We ran HSE06 on TlYSe₂ [R3̄m] and found that its calculated electronic band gap is 1.80 eV.